Calculated properties

- c-BAs, -0.8% biaxial strain parallel to (111): PET-OMat-S (machine-learned potential) energy relative to the unstrained cell 2.005 meV/atom, mean in-plane stress, positive in tension -2.863 GPa